(10-10)-oriented β-Si3N4 whose initially bare surface has lost 2 N and gained 3 O at each of 6.0 sites per nm², 1.32 nm² cell by r2SCAN+rVV10 (remark: the slab may be too thin) -> number of broken back bonds in the cell 0.0
initially bare amorphous Al2O3 surface after substitution of 2 F for each of 0.9 O atoms per nm², 1.11 nm² cell by r2SCAN+rVV10 (remark: a rebuilt layer, which a real surface needn't reach; one patch of a glass that a learned potential made; the slab may be too thin) -> number of broken back bonds in the cell 2
H/Si(100), coverage 6.8 H nm⁻², adsorbed on the clean p(2×2) buckled-dimer reconstruction, 1.18 nm² cell by r2SCAN+rVV10 -> number of broken back bonds in the cell 0.0
initially bare Al(110), after adsorbing 26.7 H per nm², 0.90 nm² cell by r2SCAN+rVV10 (remark: a rebuilt layer, which a real surface needn't reach) -> number of broken back bonds in the cell 40
initially bare Cu(110), after adsorbing 8.4 S per nm², 0.72 nm² cell by r2SCAN+rVV10 (remark: a rebuilt layer, which a real surface needn't reach) -> number of broken back bonds in the cell 14
initially bare AlN(10-10), after adsorbing 3.2 HBr per nm², 0.93 nm² cell by r2SCAN+rVV10 -> number of broken back bonds in the cell 0.0
hydroxylated monoclinic HfO2(-111), with 2.3 terminal OH and 2.3 bridging OH per nm², after replacing 1.5 OH per nm² by Br, 1.31 nm² cell by r2SCAN+rVV10 -> number of broken back bonds in the cell 0.0